DFT results

| Formula | System | Method | Remark | Result |
|---|---|---|---|---|
| aqueous reaction of HF2⁻ and NH4⁺ with Si(NH2)F2-N(SiH3)2 (a model cluster for Si3N4) that breaks the Si–N bond | 3 more waters included explicitly, 1 mol dm⁻³ etchant with its components already associated, proceeds associatively | LC-ωPBE-D3(BJ)/SMD//B3LYP-D4 | this method missed its lab check; in ωB97M-V/SMD it lies below a neighboring minimum, so is no barrier from that side | free energy of TS1 (Si–F formation with H transfer) relative to the isolated reactants at 25 °C 38.1 kJ mol⁻¹; TS4 Gibbs energy ΔG referenced to the separate reactants at 25 °C (transfer of hydrogen) -50.0 kJ mol⁻¹ |
| aqueous cleavage of the Si-O bond of Si(OH)-O at a corner of the cube Si8O12, whose other corners bear H (a cluster model of SiO2) by water (helped by H3PO4) | 3 extra explicit H2O, [etchant] = 1 M, associative pathway | PBE0-D3(BJ)/SMD//B3LYP-D4 | this method missed its lab check; in ωB97M-V/SMD it lies below a neighboring minimum, so is no barrier from that side | G_rel of the 1st TS (Si–O formation with 2-fold H transfer, 25 °C, separated reactants as reference) 81.5 kJ mol⁻¹ |
| the aqueous oxidation of the Si-Si bond of SiH(OH)2-SiH3 (a cluster model of silicon) by peracetic acid with HF | 3 further explicit waters, etchant at 1 mol/L, its parts already together, multistep oxidation | ωB97M-V/C-PCM//B3LYP-D4 | this method missed its lab check; in ωB97M-V/SMD it lies below a neighboring minimum, so is no barrier from that side | free energy of TS1 (Si–O formation with H transfer) relative to the isolated reactants at 25 °C 64.3 kJ mol⁻¹; ΔG‡(TS2, H transfer) measured from the separated reactants at 25 °C 66.6 kJ mol⁻¹ |
| oxidation of the Ge–Si bond in the SiGe cluster model Ge(OH)F2-SiH3 by H2O2 in aqueous solution | 3 extra explicit H2O, [etchant] = 1 M, multistep oxidation pathway | PBE0-D3(BJ)/SMD//B3LYP-D4 | this method missed its lab check; no saddle was found, so a constrained structure stands in for it | Gibbs energy of the first transition state relative to the separated reactants (Si-O forms, Ge-Si breaks and H transfer, 25 °C) 36.7 kJ/mol |
| NH3-mediated water attack that cleaves the Si–O bond of Si(CH3)2(OH)-OSiH3 (a molecular model of a low-κ organosilicate) in aqueous solution | 3 extra explicit H2O, [etchant] = 1 M, associative pathway | PBE0-D3(BJ)/SMD//B3LYP-D4 | this method missed its lab check; in ωB97M-V/SMD it lies below a neighboring minimum, so is no barrier from that side | free energy of TS1 (Si–O formation with H transfer) relative to the isolated reactants at 25 °C 76.5 kJ mol⁻¹ |
| the aqueous cleavage of the Ge-Ge bond of Ge(OGeH3)(GeH3)2-GeH3 (a cluster model of germanium under its native oxide) by water | 3 further explicit waters, in pure water, associative path | ωB97M-V/SMD//B3LYP-D4 | this method missed its lab check; in ωB97M-V/SMD it lies below a neighboring minimum, so is no barrier from that side | free energy of TS1 (Ge–O formation with H transfer) relative to the isolated reactants at 25 °C 130.8 kJ mol⁻¹; Gibbs free energy change at 25 °C from the isolated reactants to the third transition state (transfer of hydrogen) 126.8 kJ mol⁻¹ |
| oxidation of the Ge–Si bond in the SiGe cluster model Ge(SiH3)2(OH)-SiH3 by H2O2 in aqueous solution | 3 extra explicit H2O, [etchant] = 1 M, multistep oxidation pathway | ωB97M-V/C-PCM//B3LYP-D4 | this method missed its lab check; in ωB97M-V/SMD it lies below a neighboring minimum, so is no barrier from that side | G_rel of the 1st TS (Si–O formation with 2-fold H transfer, 25 °C, separated reactants as reference) 80.6 kJ mol⁻¹; ΔG‡(TS2, H transfer) measured from the separated reactants at 25 °C 77.1 kJ mol⁻¹ |
| cleavage of the Ga–O bond in the Ga(OH)2(H2O)–OZn(OH)(H2O)2 cluster (a model of In, Ga, Zn or Sn oxide, e.g. IGZO or ITO) by aqueous HF | 3 extra explicit H2O, [etchant] = 1 M, incoming ligand coordinates to the metal first | PBE0-D3(BJ)/SMD//B3LYP-D4 | this method missed its lab check; includes the metal's uptake of water; the metal may hold too few waters; forms with a further bridge, which can be much lower, were left out | Gibbs free energy of the first transition state (Ga-F bond formation) relative to the separated reactants at 25 °C 1.5 kJ mol⁻¹; Gibbs free energy of the intermediate (bond intact, new non-water ligand on the metal) relative to the separated reactants at 25 °C -15.7 kJ mol⁻¹; Gibbs free energy of TS2 (Ga–O bond cleavage) relative to the separated reactants at 25 °C 9.5 kJ mol⁻¹ |